formula  symmetry  case  functional  remark  result
α-cristobalite SiO2(101) surface with 4.9 single silanol groups per nm²  -  band of the bend of OH bonded to Si (the highest in wavenumber of 3 such; one mode per cell) at the reacting site after the step O-SiH2I* + H2O → O-SiH2(OH)* + HI (earlier: SiH2I2 binds at O-H and loses I as HI), 1.6 nm² surface cell  r²SCAN+rVV10  such values missed their lab check in r2SCAN+rVV10; the product may have lower forms  harmonic normal-mode frequency 1112 cm^-1; harmonic wavenumber after deuteration (H → D) 820 cm^-1
OH-covered monoclinic HfO2(-111) (2.3 terminal OH nm⁻², 2.3 bridging OH nm⁻²)  -  loss peak (mostly the O-H stretch of hydrogen-bonded OH bonded to two Hf) in the infrared difference spectrum (after less before, reacting groups only, field normal to the surface, 20 cm-1 line width) of the step O-H* + MoO2Cl2 → O-MoO2Cl* + HCl, 1.3 nm² surface cell  r²SCAN+rVV10  such values missed their lab check in r2SCAN+rVV10; the product may have lower forms  harmonic normal-mode frequency 3110 cm^-1
diamond(111) with each topmost C atom bonded to one H atom  -  band of the torsion of CH3 bonded to Si (2 modes per cell) at the reacting site after the step C-H* + SiMe3(NMe2) → C-SiMe3* + HNMe2, 0.9 nm² surface cell  r²SCAN+rVV10  the product may have lower forms; less sure, as it couples to atoms that were held  intensity-weighted average harmonic wavenumber 340 cm^-1; harmonic wavenumber after deuteration (H → D) 250 cm^-1
H/4H-SiC(000-1) with bilayer steps  -  band of the antisymmetric deformation of SiH3 bonded to Si (2 modes per cell) at the reacting site after the step SiH2(g) + H* → SiH3* (at a surface Si atom at a step's edge; with very narrow terraces), 2.6 nm² surface cell  rev-vdW-DF2  the product may have lower forms  intensity-weighted average harmonic wavenumber 913 cm^-1
clean Si(111)-2×2 with adatoms  -  band of the antisymmetric Ge-H stretch of GeH3 bonded to Si (2 modes per cell) at the reacting site after the step GeH4(g) → GeH3* + H* (at an adatom and the nearest rest atom (bare Si and bare Si)), 1.5 nm² surface cell  r²SCAN+rVV10  the product may have lower forms  intensity-weighted average harmonic wavenumber 2145 cm^-1; anharmonic frequency (Morse estimate) 2067 cm^-1; harmonic wavenumber after deuteration (H → D) 1529 cm^-1
clean AlN(10-10)  -  band of the free N-H stretch of weakly hydrogen-bonded NH2 bonded to Al and N (one mode per cell) at the reacting site after the step N2H4(g) → N2H3* + H* (at two bonded surface atoms (bare Al and bare N)), 1.2 nm² surface cell  DFT (PBEsol)  the product may have lower forms  harmonic normal-mode frequency 3349 cm^-1
beta-Si3N4  P63/m  P on Si's site next to P on Si's site, charge -2, C1 symmetry, local vibrational mode: the 2nd highest of 4 found about its light atoms, mostly of atoms other than the defect's P, in a phonon gap  PBEsol at r²SCAN's lattice  its lab check passed, but had no case like this; further local modes may be missing  mode frequency (harmonic) 817 cm^-1
gaseous MoF3⁺  -  triplet, cation of: molybdenum trifluoride  ωB97X-D3(BJ)  -  harmonic wavenumber of normal mode 1 of 6 in order of increasing frequency 67 cm^-1; harmonic wavenumber of normal mode 2 of 6 in order of increasing frequency 74 cm^-1; harmonic wavenumber of normal mode 3 of 6 in order of increasing frequency 193 cm^-1; harmonic wavenumber of normal mode 4 of 6 in order of increasing frequency 727 cm^-1; harmonic wavenumber of normal mode 5 of 6 in order of increasing frequency 793 cm^-1; harmonic wavenumber of normal mode 6 of 6 in order of increasing frequency 845 cm^-1
indium gallium zinc oxide (InGaZnO4)  P2/m  Al-for-Ga substitution, Ga and Zn ordered in rows, charge 0, Cs symmetry, local vibrational mode: the only one, mainly a stretch of O-Al  HSE06 at r²SCAN's lattice  its lab check passed, but had no case like this; may lie within the host's longitudinal optical band  mode frequency (harmonic) 716 cm^-1
gallium mononitride (GaN)  -  complex formed by a B-for-Ga substitution and interstitial H, charge +1, Cs symmetry, local vibrational mode: the highest of 13, mainly a stretch of N-H  HSE06 at r²SCAN's lattice  -  mode frequency (harmonic) 3587 cm^-1
gaseous PS2  -  name: phosphorus disulfide  ωB97X-D3(BJ)  -  harmonic wavenumber of normal mode 1 of 3 in order of increasing frequency 237 cm^-1; harmonic wavenumber of normal mode 2 of 3 in order of increasing frequency 612 cm^-1; harmonic wavenumber of normal mode 3 of 3 in order of increasing frequency 812 cm^-1
gaseous AlHFCl⁺  -  doublet, cation of: chlorofluorohydridoaluminium  ωB97X-D3(BJ)  -  harmonic wavenumber of normal mode 1 of 6 in order of increasing frequency 158 cm^-1; harmonic wavenumber of normal mode 2 of 6 in order of increasing frequency 242 cm^-1; harmonic wavenumber of normal mode 3 of 6 in order of increasing frequency 429 cm^-1; harmonic wavenumber of normal mode 4 of 6 in order of increasing frequency 579 cm^-1; harmonic wavenumber of normal mode 5 of 6 in order of increasing frequency 976 cm^-1; harmonic wavenumber of normal mode 6 of 6 in order of increasing frequency 1287 cm^-1